At the r2SCAN meta-GGA level, LaTeF (R-3m) shows a ΔHf of -2.94 eV atom⁻¹.
According to PET-MAD-S 1.6 (machine-learned potential), Zn5S2Se2Te (R3m) has a ΔHf of -0.83 eV atom⁻¹.
At the WC level, KSrHgP (F-43m) shows a ΔHf of -0.52 eV atom⁻¹.
At the DFT (PBEsol) level, CsScCdBr6 (P312) shows a ΔHf of -1.61 eV atom⁻¹.
At the r2SCAN meta-GGA level, Al6TeSe5 (C2/m) shows a ΔHf of -0.39 eV atom⁻¹.
According to r2SCAN meta-GGA, CuTl3Sb2Te2 (P-4m2) has a ΔHf of -0.03 eV atom⁻¹.
According to SCAN, Ni2CuIn (P4/mmm) has a ΔHf of -0.04 eV atom⁻¹.
At the r2SCAN meta-GGA level, Ca2SrBr6 (P-62m) shows a ΔHf of -2.38 eV atom⁻¹.